DFT results

NH4CH2O2N [Ibam]; r²SCAN with spin–orbit coupling; valence-band spin-splitting energy 0.00 meV; valence-band spin-splitting constant 0.00 eV Å; SOC-induced conduction-band spin splitting 0.00 meV; linear spin-splitting coefficient of the conduction band 0.00 eV Å
ZnGe2F6 [C2/c]; r²SCAN with spin–orbit coupling; valence-band spin-splitting energy 0.00 meV; valence-band spin-splitting constant 0.00 eV Å; SOC-induced conduction-band spin splitting 0.00 meV; linear spin-splitting coefficient of the conduction band 0.00 eV Å
K2PdH4 [I4/mmm]; r²SCAN with spin–orbit coupling; valence-band spin-splitting energy 0.00 meV; valence-band spin-splitting constant 0.00 eV Å; SOC-induced conduction-band spin splitting 0.00 meV; linear spin-splitting coefficient of the conduction band 0.00 eV Å
Bi2Cu2Al2S3Cl8 [P63/m]; r²SCAN with spin–orbit coupling; valence-band spin-splitting energy 0.00 meV; valence-band spin-splitting constant 0.00 eV Å; SOC-induced conduction-band spin splitting 0.00 meV; linear spin-splitting coefficient of the conduction band 0.00 eV Å
Ti2GeO6 [Ibam]; r²SCAN with spin–orbit coupling; valence-band spin-splitting energy 0.00 meV; valence-band spin-splitting constant 0.00 eV Å; SOC-induced conduction-band spin splitting 0.00 meV; linear spin-splitting coefficient of the conduction band 0.00 eV Å
RbNaThCl6 [P-31c]; r²SCAN with spin–orbit coupling; valence-band spin-splitting energy 0.00 meV; valence-band spin-splitting constant 0.00 eV Å; SOC-induced conduction-band spin splitting 0.00 meV; linear spin-splitting coefficient of the conduction band 0.00 eV Å
CsAgGeF6 [P312]; r²SCAN with spin–orbit coupling; valence-band spin-splitting energy 4 meV; SOC-induced conduction-band spin splitting 0.00 meV
MgHgBr2 [R-3m]; r²SCAN with spin–orbit coupling; valence-band spin-splitting energy 0.00 meV; valence-band spin-splitting constant 0.00 eV Å; SOC-induced conduction-band spin splitting 0.00 meV; linear spin-splitting coefficient of the conduction band 0.00 eV Å
NbSe2ICl [P-1]; r²SCAN with spin–orbit coupling; valence-band spin-splitting energy 0.00 meV; valence-band spin-splitting constant 0.00 eV Å; SOC-induced conduction-band spin splitting 0.00 meV; linear spin-splitting coefficient of the conduction band 0.00 eV Å
RhSnTe [P21/c]; r²SCAN with spin–orbit coupling; valence-band spin-splitting energy 0.00 meV; valence-band spin-splitting constant 0.00 eV Å; SOC-induced conduction-band spin splitting 0.00 meV; linear spin-splitting coefficient of the conduction band 0.00 eV Å
K2SrP4O12 [I-4]; r²SCAN with spin–orbit coupling; valence-band spin-splitting energy 14 meV; SOC-induced conduction-band spin splitting 0.00 meV
Ba6Bi2Al12O27 [R3]; r²SCAN with spin–orbit coupling; valence-band spin-splitting energy 0.00 meV; SOC-induced conduction-band spin splitting 36 meV; linear spin-splitting coefficient of the conduction band 0.19 eV Å
C8H10K2O10 [P2_1/c]; r²SCAN with spin–orbit coupling; valence-band spin-splitting energy 0.00 meV; valence-band spin-splitting constant 0.00 eV Å; SOC-induced conduction-band spin splitting 0.00 meV; linear spin-splitting coefficient of the conduction band 0.00 eV Å
K2LiScCl6 [P2_1/c]; r²SCAN with spin–orbit coupling; valence-band spin-splitting energy 0.00 meV; valence-band spin-splitting constant 0.00 eV Å; SOC-induced conduction-band spin splitting 0.00 meV; linear spin-splitting coefficient of the conduction band 0.00 eV Å
CsK2Sn2Cl7 [Imm2]; r²SCAN with spin–orbit coupling; valence-band spin-splitting energy 4 meV; SOC-induced conduction-band spin splitting 75 meV; linear spin-splitting coefficient of the conduction band 1.3 eV Å
C8H6Br2O4 [P2_1/c]; r²SCAN with spin–orbit coupling; valence-band spin-splitting energy 0.00 meV; valence-band spin-splitting constant 0.00 eV Å; SOC-induced conduction-band spin splitting 0.00 meV; linear spin-splitting coefficient of the conduction band 0.00 eV Å